According to r2SCAN molecular dynamics, one impact of a neutral 35 eV Ar atom on Si(100)-(2×1), with one Cl on each dimer atom (incident along the normal, aimed at a point 0.1 Å from the highest atom, which is Cl, on a line that passes 0.10 Å from Cl 1.9 Å above the top and 0.67 Å from Si at the top, slab at 0 K, at the moment of the greatest force on the projectile) (remark: one trajectory, not a mean) has a force on the projectile of 51.2 eV/Å, a distance from the projectile to the nearest Cl atom of 1.47 Å, a depth of the projectile (below the host's highest atom, negative above it) of -3.18 Å and a kinetic energy of the projectile of 9.45 eV.
At the r2SCAN molecular dynamics level, one impact of a neutral 8 eV He atom on pristine W(100) (incident along the normal, on a line that passes 0.70 Å from W at the top and 1.64 Å from W 1.5 Å below the top, slab at 0 K, at the moment of the greatest force on the projectile) (remark: one trajectory, not a mean) shows a force on the projectile of 27.2 eV/Å, a distance from the projectile to the nearest W atom of 1.29 Å, a depth of the projectile (below the host's highest atom, negative above it) of -1.04 Å and a kinetic energy of the projectile of 2.07 eV.
According to r2SCAN molecular dynamics, one impact of a neutral 6.8 eV Xe atom on pristine Pt(111) (polar angle of incidence 45°, impact parameters of 1.71 Å and 0.47 Å with respect to two first-layer Pt atoms, surface temperature 0 K, evaluated when the force on the projectile peaks) (remark: one trajectory, not a mean) has a force on the projectile of 8.6 eV/Å, a distance from the projectile to the nearest Pt atom of 2.24 Å, a depth of the projectile (below the host's highest atom, negative above it) of -2.02 Å and a kinetic energy of the projectile of 4.30 eV.
According to r2SCAN molecular dynamics, one impact of a neutral 50 eV Ne atom on clean monoclinic HfO$_{2}$($\bar{1}$11) surface (incident along the normal, aimed at a point 0.1 Å from the highest Hf atom, on a line that passes 1.69 Å from O at the top and 0.10 Å from Hf 0.9 Å below the top, slab at 0 K, at the moment of the greatest force on the projectile) (remark: the pseudopotentials make the closest collision's repulsion too high; one trajectory, not a mean) has a force on the projectile of 200.6 eV/Å, a distance from the projectile to the nearest Hf atom of 1.15 Å, a depth of the projectile (below the host's highest atom, negative above it) of -0.22 Å and a kinetic energy of the projectile of 0.62 eV.